- orthorhombic Ag6 Sb1 Sn1 (Pmm2, #25): GAM (remark: doubtful: it includes the strain energy of another functional's geometry) mixing energy relative to Ag₃Sn and Ag₃Sb in the Pmmn structure 1.456 meV per atom
- KGdTe2 (R-3m), (10-10) surface, 7.7 Å film: r2SCAN CBM depth below vacuum 4.0 eV
- tetragonal In1 La3 Mg2 (P4/mmm, #123): optB86b-vdW density of states within about 0.2 eV of the Fermi energy 1.227 states/eV per atom
- Ga5AlN4P2 (R3), neutral N interstitial, 24-atom cell: DSH calculated largest energy gap near the Fermi level 1.815 eV, calculated occupied-unoccupied gap 1.815 eV, total spin moment m_s of the cell 1 μB, largest local spin magnetic moment μ_spin 0.410 μB
- cubic Bi3 Pu4 Sb1 (Pm3̄m, #221): PBEsol (remark: doubtful) formation energy -0.5 eV per atom
- RbMnSe2 (I-4m2), (100) surface, 3.9 Å film: HSE06 magnetic moment 1.0 Bohr magnetons per atom
- antiperovskite Sc3InN (Pm-3m), Pd substituting for In, 25% Pd: r2SCAN+rVV10 density of states within about 0.4 eV of the Fermi energy 0.449 states/eV per atom
- trigonal P1 Se2 Y3 (P3̄m1, #164), (112̄0) surface, thickness t = 8.0 Å: rev-vdW-DF2 work function φ 3.3 eV
- tetragonal Cu2 Mg1 Se4 Sn1 (I4̄, #82), substitutional Pb impurity at the Sn site, 1 of 4 replaced: r2SCANh calculated occupied-unoccupied gap 0.565 eV
- tetragonal Cu5 Mo1 (P4/mmm, #123), substitutional Au impurity at the Cu site (site 2 of 3), 1 of 45 replaced: r2SCAN a-axis lattice constant 2.564 Å, cell length c 11.21 Å, average distance from the dopant site to its 12 nearest neighbors 2.607 Å, change in cell volume per atom 1.016 %
- W2ReO9 (Cmmm), neutral Re-on-W antisite, 24-atom cell, from the pure elements: PBEsol (remark: doubtful: two programs disagree under PBEsol) formation energy E_f 2.5 eV
- hexagonal Ag3 Te1 (P6₃/mmc, #194), (0001) surface, thickness t = 7.1 Å: r2SCAN work function φ 4.1 eV
- Na2LiRh3S6 (R-3): PET-OMat-S (machine-learned potential) bulk modulus B_0 68 GPa
- F6 K1 Rh1, film with its surfaces parallel to the (112̄0) planes, film thickness ~8 Å: HSE06 magnetic moment 0.2 Bohr magnetons per atom
- trigonal Ag1 Pt8 (P3̄1m, #162), (101̄0) surface, thickness t = 8.3 Å: HSE06 density of states within about 0.2 eV of the Fermi energy 1.004 states/eV per atom
- 1T-TiSe₂ (P3̄m1, #164), substitutional Fe impurity at the Ti site, 1 of 9 replaced: N12 density of states within about 0.4 eV of the Fermi energy 0.441 states/eV per atom, spin polarization near E_F -20.00 %, total spin moment m_s of the cell 1.136 μB, largest local spin magnetic moment μ_spin 1.210 μB
- trigonal C2 N1 Ta1 Zr2 (P3m1, #156), (112̄0) surface, thickness t = 9.7 Å: r2SCAN average nearest-neighbor distance ⟨d_NN⟩ 2.176 Å, slab thickness between the outermost nuclei 8.130 Å, separation of the closest pair of atoms 2.049 Å
- tetragonal C4 Hf5 N1 (I4/m, #87), (001) surface, thickness t = 4.6 Å: r2SCAN+SOC work function φ 2.7 eV
- Al3InAsSb3 (Cm): PBEsol (remark: doubtful) static relative permittivity 15
- orthorhombic Co1 Hf1 Ni1 Zr1 (Amm2, #38), (110) surface, thickness t = 7.6 Å: HSE06 density of states within about 0.2 eV of the Fermi energy 0.582 states/eV per atom
- gamma-Nb₄N₃ (I4/mmm, #139), substitutional Ag impurity at the Nb site (5-fold site), 1 of 20 replaced: PBEsol ΔE_sub 3.6 eV
- TiRu3Al2 (P-3m1): PET-OMat-S (machine-learned potential) formation energy -0.7 eV per atom
- B3 W4, film with its surfaces parallel to the (010) planes, approx. thickness 8 Å, Cr instead of the outermost W: PBEsol average nearest-neighbor distance ⟨d_NN⟩ 2.012 Å, height difference Δz between the highest and lowest atoms 6.238 Å, distance from a substituent to the closest unsubstituted atom of the slab 2.015 Å
- orthorhombic Cd1 Hg2 S1 Se1 Te1 (Imm2, #44): PBEsol (remark: doubtful: it relaxed to a cell whose proportions differ from the given one's by over 8%) volume 29 Å³ per atom